* Si0.5Ge0.5(100)-(2×1), with one H on each dimer atom, reaction Ge-H* + MoF6 → Ge-MoF5* + HF, 1.22 nm² cell, gas at 10 Pa: transition-state theory on rev-vdW-DF2//r2SCAN+rVV10 (remark: this method missed its lab check on sticking probabilities; a higher saddle may lie on the way; an electron probably moves on adsorption; one random arrangement of the alloy; the path was followed in a higher electronic state; with estimated vibrations) log10 of the rate constant from the adsorbed state in s⁻¹ at 250 °C -2.7
* amorphous HfO2 with 6.7×10¹⁴ OH/cm², HfI4 adsorbed on a full inhibitor layer of (dimethylamino)trimethylsilane (bound by SiMe3(NMe2) + H* → SiC3H9* + C2H7N; 2.5 per nm²), less one molecule per cell,, supercell area of 1.19 nm²: transition-state theory on ωB97M-V//r2SCAN+rVV10 (remark: not checked against measurements; it binds more strongly between the inhibitors; one patch of a glass that a learned potential made; with estimated vibrations) decadic logarithm of the molecular desorption rate constant in s⁻¹ at 150 °C -4.1, decadic logarithm of the molecular desorption rate constant in s⁻¹ at 250 °C 0.2, decadic logarithm of the molecular desorption rate constant in s⁻¹ at 350 °C 3.2
* clean W(110), reaction Si(OH)(OtBu)3 → Si(OH)(OtBu)2* + OtBu* (Si(OH)(OtBu)3 = tris(tert-butoxy)(hydroxy)silane) at a full inhibitor layer of aniline (bound by aniline → C6H6N* + ½ H2; 2.7 per nm²), supercell area of 1.48 nm²: optB88-vdW//r2SCAN+rVV10 (remark: not checked against measurements; from a constrained structure, not a true saddle) apparent barrier (transition state vs. separated reactants) 4.73 eV, activation energy from the adsorbed state 6.04 eV, ΔE_TS, inhibited minus uninhibited surface, each at its best site 6.28 eV
* amorphous MoO3 with 4.1 OH per nm² (a model of molybdenum's native oxide), reaction O-H* + Ru(EtCp)2 → O-Ru(EtCp)* + EtCpH (Ru(EtCp)2 = bis(ethylcyclopentadienyl)ruthenium) at a full inhibitor layer of 3-hexyne (bound by hexyne + H* → C6H11*; 2.7 per nm²), less one molecule per cell,, 1.46 nm² cell: r2SCAN+rVV10 (remark: an unconfirmed saddle; one patch of a glass that a learned potential made) atoms-in-molecules (AIM) charge of the reacting H atom at the transition state 0.48 e, atoms-in-molecules (AIM) charge of the reacting Ru atom at the transition state 0.84 e, atoms-in-molecules (AIM) charge of the reacting C atom at the transition state -0.19 e
* amorphous Si3N4 with 4.3 F and 4.3 NH per nm², reaction Mo(PhEt)2 → Mo(PhEt)* + PhEt (Mo(PhEt)2 = bis(ethylbenzene)molybdenum), 1.16 nm² cell, gas at 10 Pa: transition-state theory on optB88-vdW//r2SCAN+rVV10 (remark: r2SCAN+rVV10 missed its lab check on sticking probabilities; a lower path may exist; a structure isn't fully relaxed; an upper limit; crowded by its periodic images; from a constrained structure, not a true saddle; its edge-sharing tetrahedra may be unusually reactive; one patch of a glass that a learned potential made; the slab has a lower form; with estimated vibrations) log10 of the site-normalised net rate (s⁻¹) at 150 °C, parallel reactions not considered -14.0, log10 of the site-normalised net rate (s⁻¹) at 250 °C, parallel reactions not considered -11.8, log10 of the site-normalised net rate (s⁻¹) at 350 °C, parallel reactions not considered -10.4, log10 of the site-normalised net rate (s⁻¹) at 450 °C, parallel reactions not considered -9.3
* hydroxylated α-cristobalite SiO2(101) (4.9 single silanols/nm²), reaction O-H* + HfCp(NMe2)3 → O-Hf(C5H5)(NMe2)2* + HNMe2 (HfCp(NMe2)3 = (cyclopentadienyl)tris(dimethylamido)hafnium), cell footprint 1.63 nm², gas pressure set to 10 Pa: transition-state theory on HSE06-D3(BJ)//r2SCAN+rVV10 (remark: r2SCAN+rVV10 missed its lab check on sticking probabilities; a lower path may exist) log10 of the site-normalised net rate (s⁻¹) at 150 °C, parallel reactions not considered 4.1, log10 of the site-normalised net rate (s⁻¹) at 250 °C, parallel reactions not considered 4.1, log10 of the site-normalised net rate (s⁻¹) at 350 °C, parallel reactions not considered 4.0, log10 of the site-normalised net rate (s⁻¹) at 450 °C, parallel reactions not considered 3.8
* bare TiN(100), reaction AlHMe2 → C2H6Al* + H* (by C-H scission, on the surface's metal atoms; AlHMe2 = hydridodimethylaluminium) at a full inhibitor layer of butanethiol (bound by BuSH → C4H9S* + ½ H2; 5.6 per nm²), 1.78 nm² cell, gas at 10 Pa: transition-state theory on r2SCAN+rVV10 (remark: not checked against measurements; an unconfirmed saddle; its electronic state is in doubt; other bonds change too; the inhibitors move aside, over an unknown barrier; the reference layer relaxed to a lower form; with estimated vibrations) base-10 logarithm of the Arrhenius A factor for reaction from the adsorbed precursor state in s⁻¹ at 250 °C 9.2, log10 of the rate constant from the adsorbed state in s⁻¹ at 250 °C -9.2
* clean Cu(111), tetrakis(dimethylamido)hafnium adsorbed on a full inhibitor layer of butyltrihydroxysilane (bound by Si(nBu)(OH)3 → SiC4H11O3* + ½ H2; 5.4 per nm²), less one molecule per cell,, supercell area of 1.48 nm²: transition-state theory on optB88-vdW//r2SCAN+rVV10 (remark: not checked against measurements; the reference layer relaxed to a lower form; with estimated vibrations) decadic logarithm of the molecular desorption rate constant in s⁻¹ at 150 °C 10.8, decadic logarithm of the molecular desorption rate constant in s⁻¹ at 250 °C 12.4
* Si(110) surface with each topmost Si atom capped by one hydrogen atom, reaction GeCl4 → GeCl3* + Cl* (opening one of the surface's Si-Si bonds), supercell area of 1.25 nm²: optB88-vdW//r2SCAN+rVV10 (remark: r2SCAN+rVV10 missed its lab check on barriers; a lower path may exist; a structure isn't fully relaxed) activation energy from the adsorbed state 2.68 eV, apparent barrier (transition state vs. separated reactants) 2.24 eV
* clean Mo(110), reaction MoO2Cl2 → MoO2Cl* + Cl* at a full inhibitor layer of pinacolborane (bound by HBpin → BC6H12O2* + ½ H2; 2.6 per nm²), supercell area of 1.54 nm²: rev-vdW-DF2//r2SCAN+rVV10 (remark: not checked against measurements; other bonds change too) energy of the adsorbed products relative to the separated reactants -2.90 eV
* clean Ru(10-10), inhibitor layer of butanethiol (bound by BuSH → C4H9S* + ½ H2), supercell area of 0.92 nm²: RPBE//r2SCAN+rVV10 (remark: r2SCAN+rVV10 missed its lab check on layers' densities and losses; its electronic state is in doubt) maximum coverage before sites run out or added molecules gain over 2.0 eV less than the first 4.4 molecules per nm²
* model of the native oxide film on cobalt, wurtzite CoO(0001) with bridging OH at a surface density of 5.7 nm⁻², reaction Ru(acac)2(CO)2 → RuC12H14O6* (in which the surface's O-H bond parts; Ru(acac)2(CO)2 = bis(acetylacetonato)dicarbonylruthenium), cell footprint 1.40 nm², gas pressure set to 10 Pa: transition-state theory on rev-vdW-DF2//r2SCAN+rVV10 (remark: this method missed its lab check on sticking probabilities; a lower, reacted state exists; the product can fall back, so it assumes a further step that takes 1 s; this method nearly closes the oxide's gap) log10 of the site-normalised net rate (s⁻¹) at 150 °C, parallel reactions not considered -4.7, log10 of the site-normalised net rate (s⁻¹) at 250 °C, parallel reactions not considered -5.9, log10 of the site-normalised net rate (s⁻¹) at 350 °C, parallel reactions not considered -7.6, log10 of the site-normalised net rate (s⁻¹) at 450 °C, parallel reactions not considered -8.8